{"formula": "IrCo₂NiAl₄", "sg": "Pmmm, no. 47", "case": "-0.75% biaxial strain in the (001) plane", "xc": "DFT-PBEsol", "longest distance from Co to its first shell of neighbours [Å]": 2.479, "strain normal to the (001) plane [%]": 1.008}
{"formula": "Co₄NiSi₁₀", "sg": "Immm, no. 71", "case": "-0.8% biaxial strain in the (001) plane", "xc": "DFT (r2SCAN)", "longest distance from Co to its first shell of neighbours [Å]": 2.316, "strain normal to the (001) plane [%]": 0.648}
{"formula": "KCoO₂", "sg": "Cmme, no. 67", "case": "+1% biaxial strain in the (110) plane", "xc": "DFT-PBEsol", "longest distance from Co to its first shell of neighbours [Å]": 1.740, "strain normal to the (110) plane [%]": -0.442}
{"formula": "Fe₂Co₃PtNi₆", "sg": "Pm, no. 6", "case": "+2% biaxial strain in the (010) plane", "xc": "DFT-PBEsol", "longest distance from Co to its first shell of neighbours [Å]": 2.682, "strain normal to the (010) plane [%]": -2.526}
{"formula": "IrCo5", "sg": "Cmmm", "xc": "DFT-PBEsol", "longest distance from Co to its first shell of neighbours [Å]": 2.528}
{"formula": "Ti3NbCo12", "sg": "Cmmm", "case": "at 2.5 GPa", "xc": "DFT-PBEsol", "longest distance from Co to its first shell of neighbours [Å]": 2.515, "change in volume [%]": -0.987}
{"formula": "RuCo4Si10", "sg": "C2/m", "case": "-1.5% uniaxial strain along [010]", "xc": "DFT-PBE", "longest distance from Co to its first shell of neighbours [Å]": 2.388, "mean transverse strain [%]": 0.570}
{"formula": "CoNi₂Si₆", "sg": "Immm, no. 71", "case": "-1.5% biaxial strain in the (001) plane", "xc": "DFT (LDA)", "longest distance from Co to its first shell of neighbours [Å]": 2.280, "strain normal to the (001) plane [%]": 1.177}
{"formula": "FeCoPtNi", "sg": "Pmmm, no. 47", "case": "+1% biaxial strain in the (001) plane", "xc": "DFT-PBE", "longest distance from Co to its first shell of neighbours [Å]": 2.621, "strain normal to the (001) plane [%]": -0.967}
{"formula": "FeCoB", "sg": "Fmmm, no. 69", "case": "-0.8% biaxial strain in the (100) plane", "xc": "DFT-PBEsol", "longest distance from Co to its first shell of neighbours [Å]": 2.644, "strain normal to the (100) plane [%]": 0.733}
{"formula": "Fe₃CoNi₈", "sg": "Pmmm, no. 47", "case": "-1.2% biaxial strain in the (001) plane", "xc": "DFT-PBEsol", "longest distance from Co to its first shell of neighbours [Å]": 2.468, "strain normal to the (001) plane [%]": 1.376}
{"formula": "Co₄HfZrSi₄", "sg": "Cmmm, no. 65", "case": "+3% biaxial strain in the (001) plane", "xc": "DFT-PBEsol", "longest distance from Co to its first shell of neighbours [Å]": 2.248, "strain normal to the (001) plane [%]": -1.571}